{"compound": "hexagonal CsNi4As2(0001) surface", "space_group": "P63/mmc, #194", "method": "r2SCAN", "E_ads(H) from r2SCAN [eV]": 0.11, "E_ads of CO (r2SCAN) [eV]": -1.39, "difference in adsorption energy (H minus CO) at the r2SCAN level [eV]": 1.50}